Calculated properties

With RPBE//rev-vdW-DF2, we obtain for the reaction MoH2Cp2* → MoHCp2* + H* on Mo(110) precovered with 11.4 O per nm² (1.75 nm² cell) (remark: the layer has a lower arrangement that the search missed; the barrier may be far too high, as the path may not begin at the reactant's lowest pose; the layer rearranges into a higher form than its reference, and a lower one may exist; only an estimate, as no saddle converged) an energy of the transition state relative to the gas-phase reactant of 1.14 eV and an energy of the transition state less that on the clean surface, both relative to the gas of 3.33 eV.
With optB88-vdW//rev-vdW-DF2, we obtain for the dissociation of adsorbed CH₃CH₂OH into adsorbed CH₃CHOH and H on Rh(111) with 1.9 preadsorbed Cp ligands per nm² (slab cell with a surface area of 1.57 nm²) (remark: the same calculation in rev-vdW-DF2 missed its lab check on clean surfaces' barriers; any barrier to entering the layer is left out) an energy of the transition state relative to the gas-phase reactant of 0.00 eV.
With RPBE//rev-vdW-DF2, we obtain for the elementary step RuOF₄* → RuF₄* + O* on O-covered Ru(0001) with 9.8 preadsorbed O atoms per nm² (slab cell with a surface area of 1.02 nm²) an energy of the transition state relative to the gas-phase reactant of 0.58 eV and an energy of the transition state less that on the clean surface, both relative to the gas of 3.52 eV.
Calculations on the elementary step HI_ad → H_ad + I_ad on the Ir(111) surface in the presence of 2.9 coadsorbed PF₃ per nm² (slab cell with a surface area of 1.03 nm²) with RPBE//rev-vdW-DF2 (remark: any barrier to entering the layer is left out; the saddle is mainly another motion than the bond's breaking) yield an energy of the transition state relative to the gas-phase reactant of 0.12 eV.